Calculated properties

With PBEsol0, we obtain for Ge2Sb2Te5 (P1) (50% unlike-species pairs, P1 ordering) (remark: doubtful: it includes the strain energy of another functional's geometry) an energy relative to the Cm ordering of -8.460 meV per atom.